1. MoSeTe/ZrSeS bilayer: HSE06 with r2SCAN's spin-orbit shift (remark: unreliable, as it has next to no gap) theoretical band gap Eg of ZrSeS 1.376 eV, theoretical band gap Eg of MoSeTe 1.592 eV
2. cubic ZrRu (110) on cubic BP (110): r2SCAN+rVV10 (remark: this method failed a lab check: work of separation) ideal work of separation 3.74 J m⁻²
3. Fm-3m YSb(100) on Pnma GeS(100): r2SCAN+rVV10 (remark: this method failed a lab check: work of separation) ideal work of separation 0.59 J m⁻²
4. ZnO/Mg0.0625Cd0.125Zn0.8125O heterojunction on a (0001) ZnO substrate: HSE06+SOC conduction-band offset (Mg0.0625Cd0.125Zn0.8125O minus ZnO) -0.210 eV, theoretical band gap Eg of ZnO 2.472 eV, theoretical band gap Eg of Mg0.0625Cd0.125Zn0.8125O 2.219 eV